At the r2SCAN meta-GGA level, triclinic Fe4 O16 P4 Rb3 (space group P1) (remark: the magnetic order is undecided) shows a net magnetic moment μ of 0.0 μB per atom.

At the r2SCAN meta-GGA level, rhombohedral C2 Li1 O6 Sc1 (space group R-3) shows a net magnetic moment μ of 0.0 μB per atom.

According to r2SCAN meta-GGA, orthorhombic Ag3 F8 Na4 (space group Cmmm) (remark: the magnetic order is undecided) has a net magnetic moment μ of 0.1 μB per atom.

According to GGA-PBE, hexagonal Ni2 S1 Zr1 (space group P63/mmc) has a net magnetic moment μ of 0.0 μB per atom.